DFT results

crystal	symmetry	system	functional	remark	result
Co$_2$Sc$_5$As	Fmmm, orthorhombic	neutral missing scandium atom (9-fold site), 32-site supercell	r²SCAN	-	density of states within about 0.4 eV of the Fermi level 0.853 states/eV per atom
Bi$_2$AgPt(11$\bar{2}$0) surface	P$\bar{3}$m1, trigonal	8.9 Å slab	LDA	-	work function 4.60 eV
HSbS$_2$	P$\bar{1}$, triclinic	neutral missing antimony atom, 32-site supercell	rVV10	doubtful: the moment doesn't fit the electron count, so bands are partly filled on this k-mesh	net spin moment of the cell 0.775 μB; largest spin moment on one atom 0.093 μB
TiAl$_4$O$_8$	C2/m, monoclinic	lead-for-aluminum substitution (4-fold site), substitution level 1/12	HSE06	-	calculated widest gap near the Fermi level 1.934 eV; calculated gap between filled and empty levels 1.261 eV; net spin moment of the cell 1 μB; largest spin moment on one atom 0.163 μB
Sn$_2$Pb$_6$Te$_3$S$_5$	Cm, monoclinic	-	PET-MAD-S 1.6 (machine-learned potential)	doubtful: the cell and its end members may not have kept one structure	energy of mixing from Pb3SnS4 and Pb3SnTe4 in the R-3m structure 38.70 meV/atom
K$_2$CsBr$_3$	I4/mmm, tetragonal	-	PET-OMat-S (machine-learned potential)	-	volume 42.7 Å³/atom
Na5PuO6	C2/m	-	LDA+U	-	calculated widest gap near the Fermi level 2.042 eV; calculated gap between filled and empty levels 2.042 eV
AlInSe$_2$(001) surface	C2/c, monoclinic	22.1 Å slab	HSEsol	-	calculated smallest direct gap 1.527 eV
Ga6PAs2Sb3	Cm	neutral P-on-Sb antisite (site 1 of 3), 36-atom cell, from the pure elements	BEEF-vdW	doubtful: it includes the strain energy of another functional's geometry	formation energy -0.75 eV
Ga$_3$In$_5$P$_8$	Cm, monoclinic	tellurium-for-phosphorus substitution (site 5 of 8), substitution level 1/24	PBEsol	doubtful	substitution energy 0.82 eV
La$_2$TeH$_4$	R$\bar{3}$m, rhombohedral	neutral missing tellurium atom, 49-site supercell	PBE0	-	calculated widest gap near the Fermi level 1.768 eV; calculated gap between filled and empty levels 1.368 eV
ZrTiZnGa	I-4m2	(100) surface, 8.3 Å film	LDA	doubtful: it includes the strain energy of another functional's geometry	surface energy 2.08 J/m2
AlScBi$_2$O$_6$	R3, rhombohedral	-	HSE03	-	calculated band gap 3.85 eV
Al$_5$GaP$_3$Sb$_3$	Pmm2, orthorhombic	nitrogen-for-phosphorus substitution (site 2 of 2), substitution level 1/6	r²SCAN	-	calculated gap between filled and empty levels 0.000 eV
NbZr$_3$Hf	P$\bar{1}$, triclinic	-	SevenNet-l3i5 (machine-learned potential)	-	volume 22.4 Å³/atom
Pd$_5$MnS	P4/mmm, tetragonal	cobalt-for-manganese substitution, substitution level 1/4	WC	-	density of states within about 0.4 eV of the Fermi level 0.589 states/eV per atom; spin polarisation near the Fermi level -11.49 %; net spin moment of the cell 17.26 μB; largest spin moment on one atom 4.174 μB
Ga$_4$FeSr	Pmma, orthorhombic	aluminum-for-gallium substitution (4-fold site), substitution level 1/16	r2SCAN+rVV10	doubtful: it includes the strain energy of another functional's geometry	substitution energy -0.05 eV
In$_2$KCsI$_4$	P2/m, monoclinic	neutral cesium antisite on the potassium site, supercell size: 32 atoms, reference: pure elements	PBEsol	-	formation energy -0.17 eV
Fe3Pt2Ni5	P4/mmm	Al substituting for Ni (site 2 of 3), 20% Al	HSE06	-	density of states within about 0.4 eV of the Fermi level 0.344 states/eV per atom; spin polarisation near the Fermi level -34.83 %; net spin moment of the cell 13.09 μB; largest spin moment on one atom 3.397 μB
ZnPd$_{14}$As	Amm2, orthorhombic	neutral zinc antisite on the palladium site (site 1 of 7), 32-site supercell	OFR2	-	density of states within about 0.4 eV of the Fermi level 1.042 states/eV per atom
Ni$_4$Ti$_4$Ge$_3$Si$_5$	Pm, monoclinic	manganese-for-nickel substitution (site 1 of 4), substitution level 1/8	MACE-MPA-0 (machine-learned potential)	-	substitution energy 0.21 eV
ZrTiSeTe3	Pm	-	HSE06+D3(BJ)	doubtful: the average over energy may be far from the value at the Fermi level itself, and can even change the other way	density of states within about 0.4 eV of the Fermi level 0.222 states/eV per atom
AgKF$_4$	I4/mcm, tetragonal	neutral missing silver atom, 24-site supercell	TM	-	calculated widest gap near the Fermi level 1.006 eV; calculated gap between filled and empty levels 0.099 eV
antifluorite Mg$_2$Ge	Fm$\bar{3}$m, cubic	lutetium-for-magnesium substitution, substitution level 1/32	PBEsol	-	substitution energy -0.34 eV